r²SCAN predicts that intermetallic LaCu$_{2}$In$_{2}$ (No. 12) has a C11 of 99.0 GPa, a C12 of 55.7 GPa, a C13 of 55.9 GPa, a C22 of 107 GPa, a C23 of 58.9 GPa and a C33 of 130 GPa. r²SCAN predicts that Cu$_{4}$GeP$_{10}$ (No. 160) has a C11 of 141 GPa, a C12 of 22.4 GPa, a C13 of 7.4 GPa, a C33 of 152 GPa, a C44 of 49.4 GPa and a C14 of 15.9 GPa. r²SCAN gives the lithium niobium oxide Li$_{2}$NbO$_{3}$ (No. 71) a C11 of 278 GPa, a C12 of 57.5 GPa, a C13 of 70.9 GPa, a C22 of 504 GPa, a C23 of 113 GPa and a C33 of 182 GPa. r²SCAN predicts that intermetallic VFe$_{2}$Rh (No. 123) has a C11 of 205 GPa, a C12 of 159 GPa, a C13 of 169 GPa, a C33 of 231 GPa, a C44 of 102 GPa and a C66 of 75.1 GPa. r²SCAN gives the lanthanum palladium silicide LaPd$_{3}$Si$_{2}$ (No. 12) a C46 of 10.0 GPa. r2SCAN+rVV10 gives C9H10N4S2 (P-1) a C24 of 0.6 GPa, a C25 of -1.9 GPa, a C26 of 1.1 GPa, a C34 of 1.5 GPa, a C35 of -2.7 GPa and a C36 of 2.2 GPa. r²SCAN gives Sc3Cu4Zn2 (C2/m) a C44 of 25.9 GPa, a C55 of 34.7 GPa, a C66 of 33.2 GPa, a C15 of -21.1 GPa, a C25 of -14.0 GPa and a C35 of -16.2 GPa. r²SCAN gives PrB6 (Pm-3m) a C11 of 483 GPa, a C12 of 30.8 GPa and a C44 of 81.4 GPa. When it is measured, the C11 is 471 GPa (single crystal, 200 K, ultrasonic) and the C44 is 67 GPa (single crystal, 200 K, ultrasonic). r²SCAN predicts that iron uranium sulfide (FeU2S5) (C2/c) has a C46 of 0.4 GPa. r²SCAN predicts that intermetallic MgPt$_{5}$Bi (No. 123) has a C11 of 236 GPa, a C12 of 145 GPa, a C13 of 134 GPa, a C33 of 230 GPa, a C44 of 62.7 GPa and a C66 of 98.8 GPa. r2SCAN+rVV10 gives C$_{22}$H$_{22}$CoN$_{4}$O$_{6}$ (No. 2) a C44 of 8.7 GPa, a C55 of 12.0 GPa, a C66 of 4.0 GPa, a C14 of -1.3 GPa, a C15 of 5.6 GPa and a C16 of -2.9 GPa. r2SCAN+rVV10 predicts that C$_{18}$H$_{12}$N$_{2}$O$_{4}$Zn (No. 2) has a C44 of 6.4 GPa, a C55 of 19.4 GPa, a C66 of 5.9 GPa, a C14 of 1.8 GPa, a C15 of -9.7 GPa and a C16 of 1.4 GPa. r²SCAN predicts that the yttrium palladium arsenide YPdAs (No. 62) has a C44 of 60.2 GPa, a C55 of 49.2 GPa and a C66 of 64.7 GPa. r2SCAN+rVV10 gives HgSrGeSe$_{4}$ (No. 40) a C44 of 25.2 GPa, a C55 of 16.8 GPa and a C66 of 12.0 GPa. r²SCAN predicts that intermetallic Ag$_{3}$AuZn$_{4}$ (No. 139) has a C11 of 163 GPa, a C12 of 69.8 GPa, a C13 of 111 GPa, a C33 of 110 GPa, a C44 of 62.3 GPa and a C66 of 21.0 GPa. r2SCAN+U+rVV10 predicts that MoS$_{2}$O$_{8}$ (No. 2) has a C24 of -0.6 GPa, a C25 of 0.1 GPa, a C26 of 3.4 GPa, a C34 of 1.9 GPa, a C35 of 2.3 GPa and a C36 of 0.2 GPa.